DFT results

Task: estimate the PBEsol + Boltzmann transport with a constant mean free path result for Hf5Pd9P7 (Amm2) (r2SCAN structure, axes a < c < b) (remark: the same calculation in r2SCAN missed its lab check; so anisotropic that a polycrystal's value can lie far from the mean).
Answer: weak-field ordinary Hall coefficient at 295 K with the magnetic field along the a axis -23.0 ×10⁻¹⁰ m³/C, ordinary low-field Hall coefficient R_H for B ∥ b at 295 K (negative for electrons) 7.13 ×10⁻¹⁰ m³/C, R_H (ordinary, B → 0, B ∥ c, T = 295 K, negative if electron-like) 23.1 ×10⁻¹⁰ m³/C and ordinary Hall effect (OHE) coefficient averaged over orientations at 295 K (weak field, negative for electrons) 2.40 ×10⁻¹⁰ m³/C

Q: What does PBEsol + Boltzmann transport with a constant mean free path give for CaAuBi (P63mc) (r2SCAN structure) (remark: the same calculation in r2SCAN missed its lab check; without dispersion, so weakly bound layers or chains may lie too far apart; the mean Hall coefficient's sign depends on the scattering that is assumed; so anisotropic that a polycrystal's value can lie far from the mean)?
A: The weak-field ordinary Hall coefficient at 295 K with the magnetic field along the a axis is -60.7 ×10⁻¹⁰ m³/C, the R_H (ordinary, B → 0, B ∥ c, T = 295 K, negative if electron-like) is -44.0 ×10⁻¹⁰ m³/C and the ordinary Hall effect (OHE) coefficient averaged over orientations at 295 K (weak field, negative for electrons) is -55.1 ×10⁻¹⁰ m³/C.

Task: estimate the HSE06 + Boltzmann transport with a constant mean free path result for ScBe5 (P6/mmm, #191) (r²SCAN geometry) (remark: the same calculation in r2SCAN missed its lab check).
Answer: weak-field ordinary Hall coefficient at 295 K with the magnetic field along the a axis 2.45 ×10⁻¹⁰ m³/C, R_H (ordinary, B → 0, B ∥ c, T = 295 K, negative if electron-like) 0.155 ×10⁻¹⁰ m³/C and ordinary Hall effect (OHE) coefficient averaged over orientations at 295 K (weak field, negative for electrons) 1.69 ×10⁻¹⁰ m³/C

Task: estimate the HSE06 + Boltzmann transport with a constant mean free path result for LiPd2Sn (Fm-3m, #225) (r²SCAN geometry) (remark: the same calculation in r2SCAN missed its lab check; the lattice has imaginary phonons at 295 K in one or more functionals).
Answer: ordinary low-field Hall coefficient R_H at 295 K (negative for electrons) 0.061 ×10⁻¹⁰ m³/C

Q: What does PBEsol + Boltzmann transport with a constant relaxation time give for CaPtSi (Pnma) (r2SCAN structure, axes b < a < c) (remark: the same calculation in r2SCAN missed its lab check on Hall coefficients for a constant mean free path; a component's sign depends on the scattering that is assumed)?
A: The weak-field ordinary Hall coefficient at 295 K with the magnetic field along the a axis is 3.38 ×10⁻¹⁰ m³/C, the ordinary low-field Hall coefficient R_H for B ∥ b at 295 K (negative for electrons) is -2.61 ×10⁻¹⁰ m³/C, the R_H (ordinary, B → 0, B ∥ c, T = 295 K, negative if electron-like) is 1.33 ×10⁻¹⁰ m³/C and the ordinary Hall effect (OHE) coefficient averaged over orientations at 295 K (weak field, negative for electrons) is 0.700 ×10⁻¹⁰ m³/C.

Q: What does LAK + Boltzmann transport with a constant mean free path give for HfBe2 (P6/mmm) (r2SCAN structure) (remark: the same calculation in r2SCAN missed its lab check; the lattice has imaginary phonons at 295 K in one or more functionals)?
A: The weak-field ordinary Hall coefficient at 295 K with the magnetic field along the a axis is 0.841 ×10⁻¹⁰ m³/C, the R_H (ordinary, B → 0, B ∥ c, T = 295 K, negative if electron-like) is 3.26 ×10⁻¹⁰ m³/C and the ordinary Hall effect (OHE) coefficient averaged over orientations at 295 K (weak field, negative for electrons) is 1.65 ×10⁻¹⁰ m³/C.

Q: What does HSE06 + Boltzmann transport with a constant relaxation time give for La5Pb3P (P6_3/mcm, #193) (r²SCAN geometry) (remark: the same calculation in r2SCAN missed its lab check on Hall coefficients for a constant mean free path; its Fermi surface is small, so slight doping could change this greatly; this method found a gap on its coarse mesh, which may be false; the mean Hall coefficient's sign depends on the scattering that is assumed)?
A: The weak-field ordinary Hall coefficient at 295 K with the magnetic field along the a axis is 327 ×10⁻¹⁰ m³/C, the R_H (ordinary, B → 0, B ∥ c, T = 295 K, negative if electron-like) is -175 ×10⁻¹⁰ m³/C and the ordinary Hall effect (OHE) coefficient averaged over orientations at 295 K (weak field, negative for electrons) is 159 ×10⁻¹⁰ m³/C.

Q: What does HSE06 + Boltzmann transport with a constant mean free path give for β-divanadium hydride (C2/m, #12) (r2SCAN-optimized geometry with lattice parameters b < a < c) (remark: the same calculation in r2SCAN missed its lab check; the lattice has imaginary phonons at 295 K in one or more functionals)?
A: The ordinary Hall effect (OHE) coefficient averaged over orientations at 295 K (weak field, negative for electrons) is 1.46 ×10⁻¹⁰ m³/C.